DFT results

Formula; Symmetry; System; Method; Remark; Net spin moment of the cell [μB]; Largest spin moment on one atom [μB]
α-silicon nitride; -; O substituting for N (site 1 of 4), 1 in 16; PBE+D3(BJ); -; 1; 0.293
AlGa2In3N6; No. 8; Hg substituting for Ga (site 1 of 2), 1 in 6; BLYP+D3; doubtful: a missing or small moment may come from starting with too little spin, or none; 0.000; 0.000
alumotantite (aluminum tantalate); -; W substituting for Ta, 1 in 8; r²SCAN+D3(BJ)-ATM; -; 1; 0.423
gold(I) bromide (AuBr); -; Te substituting for Br in a sheet, 25% Te; WC; doubtful: the cells may differ in a second way, such as a distortion that only some of them made, so their differences needn't come from the stated change; 0.001; 0.000
CdMnTe2; No. 8; neutral Te-site vacancy (next to 3 Cd and 1 Mn), 32-atom cell; DFT-r2SCAN; -; 0.000; 4.342
beta-Ge3N4; P63/m; neutral Ge vacancy, 28-atom cell; DFT-PBEsol; -; 4; 0.733
Na2S; Pnma; Cd substituting for Na (3-fold site), 1 in 16; DFT-PBE; doubtful; 0.259; 0.099
Ag2Br2INa; No. 156; neutral I-site vacancy, 24-atom cell; DFT-PBEsol; doubtful: the moment doesn't fit the electron count, so bands are partly filled on this k-mesh; 0.554; 0.049